PBEsol gives InAlGa2Cu4Pd4Zr4 (I-42m, no. 121) a calculated Eg of 0.0 eV. HSE06 predicts that a (100) slab of Au2GeBi2 (P-1, no. 2) (7.9 Å thick layer) has a calculated Eg of 0.0 eV. HSE06 gives MoNiB (P4/nbm, no. 125) a calculated Eg of 0.0 eV. HSE03 gives a (001) slab of Pd2Mo3N (P4_132, no. 213) (5.1 Å thick layer) a calculated Eg of 0.0 eV. r2SCAN gives a (110) slab of BiAuSr (F-43m, no. 216) (5.0 Å thick layer) a calculated Eg of 0.3 eV. r²SCAN+rVV10 predicts that SnNiSc (P-62m, no. 189) has a calculated Eg of 0.0 eV. r2SCAN predicts that a (100) slab of InCu3 (I4/mmm, no. 139) (9.5 Å thick layer) has a calculated Eg of 0.0 eV. HSE06 gives a thin film exposing the (100) face of AlScGe (~8 Å thick, indexed on the ordered crystal's axes) a calculated Eg of 0.0 eV. HSE06 predicts that AlZr5HfSb2 (Amm2, no. 38) has a calculated Eg of 0.0 eV. revM06 gives CZTS (Pmc2_1, no. 26) a calculated Eg of 2.6 eV. r2SCAN predicts that a (010) slab of Cu2Mg5Ca (Immm, no. 71) (12.3 Å thick layer) has a calculated Eg of 0.0 eV. HSE06 predicts that BiInCuCo (Pmc2_1, no. 26) has a calculated Eg of 0.0 eV.